{"compound": "Sc3OsC4", "space_group": "Immm", "system": "(001) surface", "method": "r2SCAN", "work function [eV]": 2.1}
{"compound": "Ba4AlSbO8", "space_group": "Cmmm, #65", "method": "HSE06", "calculated band gap [eV]": 4.4}
{"compound": "γ′-Ni3Al", "space_group": "Pm-3m", "experiment": "cohesive energy = 4.62 eV per atom (L1_2), formation enthalpy = -153 kJ/mol (298 K, Knudsen effusion mass spectrometry)", "method": "the RPA on formation and cohesion (on r²SCAN's orbitals)", "cohesive energy by the RPA [eV per atom]": 4.43, "formation energy by the RPA [eV per atom]": -0.427}
{"compound": "Ca4Mg3H14 (calcium magnesium hydride)", "space_group": "P-62m, #189", "system": "(10-10) facet", "method": "r2SCAN", "surface energy [J/m2]": 0.7}
{"compound": "BaCa2N2 (barium calcium nitride)", "space_group": "P-3m1, #164", "method": "HSE06", "calculated band gap [eV]": 2.1}
{"compound": "Ge3P4", "space_group": "P-43m", "method": "r²SCAN+rVV10", "calculated band gap [eV]": 0.3}
{"compound": "Ba3SnN (barium tin nitride)", "space_group": "P63/mmc, #194", "method": "r²SCAN+rVV10", "net magnetic moment [μB/atom]": 0.2}
{"compound": "quartz (silica)", "space_group": "P3221, #154", "experiment": "electronic permittivity = 2.4 (α-quartz)", "method": "r2SCAN", "electronic permittivity": 2.42}
{"compound": "Re3Co intermetallic", "space_group": "P63/mmc, #194", "method": "r2SCAN", "largest atomic moment [μB]": 0.83, "magnetisation [T]": 0.14, "size of the spin polarisation at Fermi level [%]": 41, "lead of parallel spins over the best other order [meV per magnetic atom]": 11}
{"compound": "AuGaI4 (gold gallium iodide)", "space_group": "P2/c, #13", "method": "optB86b-vdW", "density [g/cm³]": 5.43, "energy above competing phases [meV/atom]": 49}
{"compound": "CsLuCdTe3", "space_group": "Cmcm", "system": "(010) surface", "method": "r2SCAN", "surface energy [J/m2]": 0.2}
{"compound": "RbMgBr3 (rubidium magnesium bromide)", "space_group": "P63/mmc, #194", "method": "r²SCAN+rVV10", "volume [Å³/atom]": 30}
{"compound": "Cu3NbO4 (copper niobium oxide)", "space_group": "I-42m, #121", "system": "(110) facet", "method": "r2SCAN", "surface energy [J/m2]": 0.2}
{"compound": "YZnAl intermetallic", "space_group": "P63/mmc, #194", "method": "r2SCAN", "density [g/cm³]": 4.85, "energy above competing phases [meV/atom]": 9, "states at Fermi level [per eV per atom]": 0.55}
{"compound": "BaCoO2 (barium cobalt oxide)", "space_group": "P3121, #152", "method": "the RPA on the spins' coupling (on r²SCAN+U's orbitals)", "lead of parallel spins by the RPA [meV per magnetic atom]": -68, "coupling across one anion by the RPA [meV]": -16.9}
{"compound": "RbTe4 (rubidium telluride)", "space_group": "P21/c, #14", "method": "r²SCAN+rVV10", "net magnetic moment [μB/atom]": 0.0}
{"compound": "Y3VO6", "space_group": "R-3", "method": "r²SCAN+U", "remark": "the magnetic order is undecided", "largest atomic moment [μB]": 1.59, "magnetisation [T]": 0.17, "lead of parallel spins over the best other order [meV per magnetic atom]": 0.0}
{"compound": "Zr2Ni17", "space_group": "R-3m", "method": "r2SCAN", "net magnetic moment [μB/atom]": 0.4}
{"compound": "chalcopyrite copper aluminum diselenide", "space_group": "I-42d, #122", "experiment": "band gap = 2.67 eV (chalcopyrite, 298 K)", "method": "HSE06", "calculated least direct gap [eV]": 2.33}
{"compound": "Y2TeS2", "space_group": "Immm, #71", "method": "r²SCAN+rVV10", "shear modulus [GPa]": 25, "Young's modulus [GPa]": 65}
{"compound": "La2GdO3 (lanthanum gadolinium oxide)", "space_group": "P-3m1, #164", "method": "HSE06", "calculated band gap [eV]": 0.0}
{"compound": "Nd2Al3Si (neodymium aluminum silicide)", "space_group": "Pmm2, #25", "system": "(010) facet", "method": "r2SCAN", "surface energy [J/m2]": 1.3}
{"compound": "Ba3CaO4 (barium calcium oxide)", "space_group": "Amm2, #38", "method": "r2SCAN", "net magnetic moment [μB/atom]": 0.0}
{"compound": "Sr2AlO3F", "space_group": "P4/nmm, #129", "system": "gap: HSE06, wavelength: 589, thickness: 500", "method": "r2SCAN", "calculated Kane energy of the transition across the least direct gap [eV]": 0.00}